Calculated properties

Task: estimate the LAK on r²SCAN geometries result for MgZnO2 (Pmc21) with Mo on 12.5% of the Zn sites (2.6×10²¹ cm⁻³) (ordered alloy, periodic array of neutral dopants, at the undoped r2SCAN lattice, site symmetry m, no spin-orbit coupling) (remark: not checked against measurements; the host is distorted throughout the cell; another form is close in energy, and other methods may prefer it; the valence band edge is ill-defined).
Answer: doping-induced shift of the lowest level of the split valence band edge (majority spin) -0.525 eV, spectral weight w of the lowest-lying sublevel of the majority-spin valence-band edge 13 %, shift of the second-lowest majority-spin VBM-derived level upon doping -0.065 eV and majority-spin spectral weight of the second-lowest level of the split valence band edge 38 %

Task: estimate the ωB97M-V//r²SCAN+rVV10 with a CCSD(T) cluster correction result for the etch step (*O)2SiF2 + HF(g) + NH3(g) → (*O)SiF3 + *OH + NH3(g) (HF breaking the Si-O back bond, with NH3 as the proton's relay; once the site has reacted with 1 HF) on α-cristobalite SiO2(101) with 4.9 single silanols per nm² (1.63 nm² cell) (remark: not checked against measurements).
Answer: ΔE_rxn (separated reactants → separated products) -0.30 eV, reaction energy with products still adsorbed, relative to the separated reactants -0.96 eV and desorption energy of the gaseous reaction product 0.66 eV

Task: estimate the LAK with a full core hole on r²SCAN geometries result for an O atom (neighbours Ga at 1.86 Å (which has 4 O), In at 2.07 Å (6 O), In at 2.09 Å (6 O); 2.92 Å from the defect) at an O vacancy (charge +2; the missing O was bonded to 4 In; nearest metals In at 2.5 Å, In at 2.6 Å, In at 2.7 Å, In at 2.8 Å and Ga at 2.9 Å) in In-Ga-O in the amorphous phase (In:Ga at. ratio 3:1) (remark: such values missed their lab check; a learned potential made the glass).
Answer: oxygen K-edge absorption threshold shift ΔE relative to the same atom in the absence of the defect -0.59 eV and O K-edge XAS centroid shift vs. the same atom in the defect-free structure 0.49 eV

Q: What does PBE0-D3(BJ)//ωB97X-D3(BJ) give for the gas-phase dissociation VCl3(OSiMe3) → VCl2(OSiMe3) + Cl (remark: not checked against measurements)?
A: The bond dissociation energy at 0 K is 3.15 eV.